| Crystal | Symmetry | System | Functional | Calculated band gap [eV] |
|---|---|---|---|---|
| CdHgZn2Se4 | P-42m | on the lattice of CdHgZn2S4 | WC | 0.5 |
| In$_{2}$ScYN$_{4}$ | R3m | - | r²SCAN | 1.5 |